Computed values

| Crystal | Symmetry | Functional | Formation enthalpy [eV per atom] |
|---|---|---|---|
| CrO2H2 | I4122 | r2SCAN | -1.27 |